Computed values

1. C [Fd-3m], N on C's site next to N on C's site, in its lowest form at each charge: DFT-HSE06 ΔE^f (q = 0, hydrostatic, ΔV/V_0 = -1.5%) 58 meV, ΔE^f (q = 0, hydrostatic, ΔV/V_0 = +1.5%) -58 meV, change in defect formation energy at -2% biaxial strain in the (001) plane, most favorable orientation, charge state 0 113 meV, change in defect formation energy at +2% biaxial strain in the (001) plane, most favorable orientation, charge state 0 -158 meV, E_form(ε = -1%) − E_form(ε = 0), uniaxial σ ∥ [110], q = 0, lowest-energy orientation -92 meV, E_form(ε = +1%) − E_form(ε = 0), uniaxial σ ∥ [110], q = 0, lowest-energy orientation -162 meV